DFT results

Compound, Method, Remark, Result, measured
"Fm-3m Al(111) on I4/mcm KInTe2(110), fit 2", r2SCAN+rVV10 with HSE06 band edges, this method failed a lab check: a barrier's change between two metals on one substrate, n-SBH 0.811 eV; p-SBH 0.799 eV, -
monolayer WS2 on Al(100), r2SCAN+rVV10 with HSE06 band edges, "this method failed a lab check: a barrier's change between two contacts, against spectra", n-SBH 0.643 eV; p-SBH 1.42 eV, -
IrSi–CdZnTe₂(001) interface, r2SCAN with HSE06 band edges, this method failed a lab check: a barrier's change between two contacts on one III–V crystal; this method failed a lab check: a barrier's change between two nitrides or other such compounds on Si or Ge, n-SBH 0.776 eV; p-SBH 0.701 eV, -
monolayer arsenene on NbS2, r2SCAN+rVV10 with HSE06 band edges, "this method failed a lab check: a barrier's change between two contacts, against spectra", n-SBH 1.88 eV; p-SBH 0.223 eV, -
monoclinic As₂Se₃(010) with a hexagonal PdTe(101̄1) overlayer, r2SCAN+rVV10 with HSE06 band edges, this method failed a lab check: a barrier's change between two metals on one substrate, n-SBH 0.931 eV; p-SBH 1.03 eV, -
rhombohedral NaHF₂(011̄2) with a tetragonal MoSi₂(001) overlayer, r2SCAN+rVV10 with HSE06 band edges, this method failed a lab check: a barrier's change between two metals on one substrate, n-SBH 2.64 eV; p-SBH 6.77 eV, -
Pt(111) on BaSO4(001) (baryte structure), r2SCAN+rVV10 with HSE06 band edges, -, n-SBH 4.84 eV, -
NiTe₂/single-layer MoSSe (Se side down) contact, r2SCAN+rVV10 with HSE06 band edges, "this method failed a lab check: a barrier's change between two contacts, against spectra", n-SBH 0.950 eV; p-SBH 0.998 eV, -
Cr₃Si–Ge(111) interface, r2SCAN with HSE06 band edges, -, n-SBH 0.598 eV; p-SBH 0.0542 eV, -
orthorhombic P₂O₅(100) with a tetragonal BaNb₇O₉(001) overlayer, r2SCAN+rVV10 with HSE06 band edges, this method failed a lab check: a barrier's change between two metals on one substrate, n-SBH 1.94 eV; p-SBH 5.66 eV, -
Pb on BAs(110), r2SCAN with HSE06 band edges, this method failed a lab check: a barrier's change between two contacts on one III–V crystal; this method failed a lab check: a barrier's change between two nitrides or other such compounds on Si or Ge, n-SBH 1.53 eV; p-SBH 0.231 eV, -
Fm-3m Ag(110) on R-3m BaSiF6(11-20), r2SCAN+rVV10 with HSE06 band edges, this method failed a lab check: a barrier's change between two metals on one substrate, n-SBH 3.74 eV; p-SBH 6.58 eV, -
P4/mbm Hf3Si2(100) on Pnma LaAsTe(001), r2SCAN+rVV10 with HSE06 band edges, this method failed a lab check: a barrier's change between two metals on one substrate, n-SBH -0.196 eV; p-SBH 0.651 eV, -
Fd-3m LaRu2(100) on I4/mmm BaO2(001), r2SCAN+rVV10 with HSE06 band edges, this method failed a lab check: a barrier's change between two metals on one substrate, n-SBH 1.18 eV; p-SBH 2.68 eV, -
Rh on AlGaAs2(001), r2SCAN with HSE06 band edges, this method failed a lab check: a barrier's change between two contacts on one III–V crystal; this method failed a lab check: a barrier's change between two nitrides or other such compounds on Si or Ge, n-SBH 1.09 eV; p-SBH 0.652 eV, -
amorphous Al0.7Ta0.3O1.8 on GaN, r2SCAN with hybrid band edges, a learned potential made the glass; this method failed a lab check: barrier for electrons, conduction band lineup (Al₀.₇Ta₀.₃O₁.₈ measured from GaN) 2.19 eV, -
NiSi₂(111)/single-layer MoTe₂ contact, r2SCAN+rVV10 with HSE06 band edges, "this method failed a lab check: a barrier's change between two contacts, against spectra", n-SBH 0.581 eV; p-SBH 0.795 eV, -
rock salt-structured SrO(001) covered by Bi(0001), r2SCAN+rVV10 with HSE06 band edges, -, n-SBH 3.02 eV, -
trigonal SrZn₂P₂(0001) with a cubic Ir(111) overlayer, r2SCAN+rVV10 with HSE06 band edges, this method failed a lab check: a barrier's change between two metals on one substrate, n-SBH 0.560 eV; p-SBH 0.885 eV, -
"orthorhombic K₂S₃(010) with an orthorhombic Co₂Si(001) overlayer, fit 3", r2SCAN+rVV10 with HSE06 band edges, this method failed a lab check: a barrier's change between two metals on one substrate, n-SBH 0.804 eV; p-SBH 1.56 eV, -
antifluorite-structured Li₂O(111) covered by Ru(0001), r2SCAN+rVV10 with HSE06 band edges, -, n-SBH 5.11 eV, -
"cubic CdS(100) with a fcc Ag(100) overlayer, fit 2", r2SCAN+rVV10 with HSE06 band edges, this method failed a lab check: a barrier's change between two metals on one substrate, n-SBH 0.506 eV; p-SBH 1.60 eV, "Ag on CdS: Schottky barrier for electrons 0.56 eV (300 K, n-type; average where reported values spread)"
monoclinic InTaO₄(010) with a hexagonal Zn(101̄0) overlayer, r2SCAN+rVV10 with HSE06 band edges, this method failed a lab check: a barrier's change between two metals on one substrate, n-SBH 1.52 eV; p-SBH 3.84 eV, -
trigonal Pd₃P₂S₈(0001) with a fcc Ag(111) overlayer, r2SCAN+rVV10 with HSE06 band edges, this method failed a lab check: a barrier's change between two metals on one substrate, n-SBH 0.401 eV; p-SBH 2.12 eV, -